We ran r2SCAN+rVV10 on YO (Fm-3m) (no spin) and found that its V/N is 13.7 Å³/atom.